First-principles data

Crystal	Space group	Case	Method	Remark	Result
TaN	P-6m2	O migration by the interstitial mechanism, WC-type	DFT-r2SCAN	In r2SCAN a form with the displaced host atom further from the guest, or the host further rearranged, lies up to 2.0 eV below the lowest compact form	energy barrier for migration along [0 0 1] 4.17 eV; upper bound on the 3D migration barrier 5.05 eV
zinc monoxide (ZnO)	-	diffusion of interstitial hydrogen, q = +1	RPA+ on HSE06's orbitals	this method missed its lab check	three-dimensional diffusion barrier 0.75 eV
gallium mononitride (GaN)	-	diffusion of interstitial titanium, q = +2, unpaired electrons: 2	DFT-r2SCAN	If the spin changes on the way, to 0 unpaired electrons, the barrier in r2SCAN could be as low as 1.26 eV; If the spin changes on the way, to 0 unpaired electrons, the barrier in HSE06 could be as low as 1.52 eV	migration barrier in the (0 0 1) plane 1.94 eV; upper bound on the 3D migration barrier 2.12 eV
gallium monophosphide (GaP)	-	diffusion of interstitial lithium, q = +1	RPA+ on HSE06's orbitals	-	three-dimensional diffusion barrier 0.66 eV
germanium (Ge)	-	diffusion of interstitial tin, q = 0	DFT-HSE06	The lowest form's or the saddle's largest moves, in the smaller cell and then in HSE06, add up to over 0.8 Å, so HSE06's value is less sure	three-dimensional diffusion barrier 0.99 eV
α-quartz germanium(IV) oxide	-	diffusion of interstitial hafnium, q = +4	DFT-r2SCAN	-	energy barrier for migration along [0 0 1] 1.11 eV; upper bound on the 3D migration barrier 1.65 eV
aluminium nitride (AlN)	-	diffusion of interstitial silicon, q = 0	DFT-r2SCAN	this method missed its lab check	migration barrier in the (0 0 1) plane 0.70 eV
C54 titanium disilicide	-	diffusion of titanium-site platinum via titanium vacancies	DFT-r2SCAN	-	energy barrier for migration along [0 1 1] 4.44 eV; highest saddle-point energy for solute jumps 2.30 eV; upper bound on the 3D migration barrier 4.42 eV